* hexagonal WTiC2 (space group P-6m2): PET-OMat-S (machine-learned potential) (remark: without LO-TO splitting) highest-frequency Γ mode without LO–TO splitting 671 cm^-1
* trigonal RuCoPtSi6 (space group P3m1): PET-OMat-S (machine-learned potential) (remark: without LO-TO splitting) highest-frequency Γ mode without LO–TO splitting 362 cm^-1
* tetragonal InSi2TaO8 (space group I-4m2): MACE-MPA-0 (machine-learned potential) (remark: without LO-TO splitting) highest-frequency Γ mode without LO–TO splitting 978 cm^-1
* SnGeSe2, free-standing 2D crystal, +1% in-plane biaxial strain: PET-OMAD-S (machine-learned potential) (remark: without LO-TO splitting) highest-frequency Γ mode without LO–TO splitting 217 cm^-1